CsSrCO3F in P-6m2, +1.5% biaxial strain in the (11-20) plane, other dimensions held
functional: r2SCAN
static dielectric constant: 7.0

ZnTe in F-43m, +3% shear strain between [110] and [001]
functional: r2SCAN
static dielectric constant: 10.5
experiment: unstrained ZnTe (F-43m): static permittivity = 10.1 (300 K)

Zn4O3S in I-42m, at 8 GPa
functional: PBEsol
remark: doubtful
static dielectric constant: 9.9

BeZnTe2 in P-4m2, +1.5% uniaxial strain along [001]
functional: PBEsol
static dielectric constant: 10.1

Ca4AsP11 in P1
functional: r2SCAN
static dielectric constant: 17.6

PbMg4Te2SSe2 in Cm
functional: PBEsol
static dielectric constant: 31.6

AgInGeO4 in I-4
functional: r2SCAN
remark: doubtful
static dielectric constant: 8.1

SrThBr6 in R-3, -2% biaxial strain in the (0001) plane
functional: PBEsol
static dielectric constant: 8.3